{"formula": "La3Co2Zn2", "sg": "C2/m, monoclinic", "case": "(20-1) slab, terminated by a half-occupied layer of La, with LaZn beneath", "xc": "r2SCAN", "tensile surface stress averaged over directions [N/m]": 0.7}
{"formula": "Ba2CaPd3O6", "sg": "Fmmm", "case": "(010) surface, ending in half a plane of Ba over Ba", "xc": "r2SCAN", "tensile surface stress averaged over directions [N/m]": -0.2}